[r²SCAN+D3(BJ)-ATM] SnCdPAs (space group No. 24), +1% biaxial strain in the (100) plane: energy relative to the unstrained cell = 1.282 meV/atom, mean in-plane stress, positive in tension = 0.767 GPa
[r²SCAN+rVV10+SOC] ordered Cd0.25Hg0.5Zn0.25Te (space group No. 115), +2% biaxial strain in the (110) plane: energy relative to the unstrained cell = 3.453 meV/atom, mean in-plane stress, positive in tension = 0.822 GPa
[MACE-MPA-0+D3(BJ) (machine-learned potential)] laitakarite (Bi4Se3) (space group R-3m), -3% uniaxial strain along [1-100]: energy relative to the unstrained cell = 2.685 meV/atom, uniaxial stress, positive in tension = -0.892 GPa
[AM05] Mg3HgTe4 (space group P-43m), -1.5% uniaxial strain along [001]: energy relative to the unstrained cell = 0.452 meV/atom, uniaxial stress, positive in tension = -0.285 GPa